compound & theory & freeze-out temperature [K] \\
\hline
InP containing 5.5×10¹⁶ cadmium atoms/cm³ at a strain of +0.22% & effective-mass theory with HSE06 parameters and dopant level, in ionisation statistics & 139 \\